Computed values

transition-state theory on HSE06-D3(BJ)//r2SCAN+rVV10 run on α-cristobalite SiO2(101) with 4.9 single silanols per nm², etch step (*O)3Si(OH) + HI(g) → (*O)3SiI + H2O(g) (HI replacing OH), 1.63 nm² cell (remark: r2SCAN+rVV10 missed its lab check on barriers) finished: log10 of the rate of crossing the barrier in s⁻¹ (from the gas at 1 Torr, per free site, 25 °C) = -9.7, log10 of the rate of crossing the barrier in s⁻¹ (from the gas at 1 Torr, per free site, 250 °C) = -4.7, log10 of the rate of crossing the barrier in s⁻¹ (from the gas at 1 Torr, per free site, 600 °C) = -2.0, log10 of the rate constant of crossing the barrier in s⁻¹ (from the adsorbed state, 25 °C) = -4.7, log10 of the rate constant of crossing the barrier in s⁻¹ (from the adsorbed state, 250 °C) = 2.5, log10 of the rate constant of crossing the barrier in s⁻¹ (from the adsorbed state, 600 °C) = 6.4